Calculated properties

| Formula | Symmetry | Theory | Volume [Å³ per atom] |
|---|---|---|---|
| SrZn2F6 | P-31m | r²SCAN | 14.1 |
| K3Ce3MnS8 | R-3m | r²SCAN+rVV10 | 27.5 |
| LiNiUS3 | P21/m | r²SCAN | 18.6 |
| Cs2GeCl5F | I4mm | r²SCAN+rVV10 | 28.2 |
| NiLa2As | #63 | r²SCAN+rVV10 | 27.2 |
| MnFr2I5 | #107 | r²SCAN+U+rVV10 | 47.5 |
| Zr2Ag3In3 | Pmmm | r²SCAN | 20.4 |
| Au3Sb2 | Ibam | r²SCAN | 22.6 |
| RbPHSe3 | #12 | r²SCAN+rVV10 | 26.0 |
| In3AuIr | #3 | r²SCAN | 22.5 |
| Ir5Ni2La12 | #12 | r²SCAN | 29.2 |
| ordered K0.5Na0.5BH4 | #166 | r²SCAN | 10.2 |
| La2Au2Ga3 | C2/m | r²SCAN | 22.2 |
| BiSr3P | #14 | r²SCAN+rVV10 | 34.8 |
| Ga7RhLa2 | #115 | r²SCAN | 19.7 |
| IrPtRbO6 | #149 | r²SCAN | 16.5 |